crystal & case & method & remark & result \\
\hline
wurtzite-structure GaN with 41.7% of its cation sites occupied by Y & stress-free, one quasi-random Ga28Y20N48 cell, uniform polarization reversal through the layered hexagonal structure & DFT (LDA) & - & half of the polarisation reversal 2P_s along the c-axis 101.1 μC/cm² \\
CH3NNH(ads) on Pt(111) & - & r²SCAN+rVV10//rev-vdW-DF2 & the same calculation in rev-vdW-DF2 missed its lab check on binding energies & Gibbs adsorption energy within the harmonic approximation at 200 °C and 10 Pa -0.65 eV; Gibbs adsorption energy within the harmonic approximation at 300 °C and 10 Pa -0.39 eV; Gibbs adsorption energy within the harmonic approximation at 400 °C and 10 Pa -0.13 eV \\